formula  system  theory  remark  recoil ejection threshold for Al leaving as AlF2 [eV]
initially bare Al(111), then modified (added F: 14.5 per nm²)  recoil ejection of AlF from the surface, kick along the outward normal to the group AlF as a whole, which has 1 Al-Al and 4 Al-F bonds to the surface and whose Al lies 1.46 Å below the highest atom, 0.83 nm² cell at 0 K  r2SCAN molecular dynamics  this method missed its lab check on differences between elements' cohesive energies; may be off, as the trajectory didn't conserve energy well; the threshold for a recoil of one of its atoms alone could be quite different  8.10